Formula	Symmetry	Method	Remark	Result
Rh6IrPt5	Immm	r2SCAN	-	density of states at the Fermi level 1.48 per eV per atom
Ag12Au3Sn	No. 123	r2SCAN	metallic, and in good metals electrons carry most of the heat	B/G 4.23; longitudinal speed of sound 3.45 km/s; transverse acoustic velocity 1.46 km/s; average sound velocity 1.65 km/s; T_Debye 189 K; minimum lattice thermal conductivity 0.52 W/(m·K)